Within DFT (PBEsol), LiVO3 (R3c) is found to have a maximum longitudinal piezoelectric stress coefficient of 3.87 C m⁻², a maximum longitudinal piezoelectric coefficient d_33 of 89.6 pC/N, a g_33,max of 155.0 mV m/N, a max. piezoelectric shear coefficient d_shear of 184.5 pC/N, a piezoelectric d coefficient for hydrostatic loading of 9.4 pC/N and a largest squared coupling factor of the longitudinal thickness mode of 37.9 %.
orthorhombic CaGeN₂ (P2₁2₁2₁, no. 19) was studied in r²SCAN+U, where its maximum longitudinal piezoelectric stress coefficient equals 1.29 C m⁻², its maximum longitudinal piezoelectric coefficient d_33 equals 12.1 pC/N, its g_33,max equals 77.8 mV m/N, its max. piezoelectric shear coefficient d_shear equals 51.7 pC/N, its piezoelectric d coefficient for hydrostatic loading equals 0.0 pC/N and its largest squared coupling factor of the longitudinal thickness mode equals 5.8 %.
orthorhombic CdBaSiO₄ (Ama2, no. 40) was studied in r2SCAN meta-GGA, where its maximum longitudinal piezoelectric stress coefficient equals 0.80 C m⁻², its maximum longitudinal piezoelectric coefficient d_33 equals 14.4 pC/N, its g_33,max equals 118.5 mV m/N, its max. piezoelectric shear coefficient d_shear equals 37.8 pC/N, its piezoelectric d coefficient for hydrostatic loading equals 5.4 pC/N and its largest squared coupling factor of the longitudinal thickness mode equals 6.9 %.
Within r2SCAN meta-GGA, orthorhombic BaTiO₃ (BTO) (Cmc2₁, no. 36) is found to have a maximum longitudinal piezoelectric stress coefficient of 4.21 C m⁻², a maximum longitudinal piezoelectric coefficient d_33 of 24.5 pC/N, a g_33,max of 27.5 mV m/N, a max. piezoelectric shear coefficient d_shear of 79.8 pC/N, a piezoelectric d coefficient for hydrostatic loading of 9.8 pC/N and a largest squared coupling factor of the longitudinal thickness mode of 7.5 %.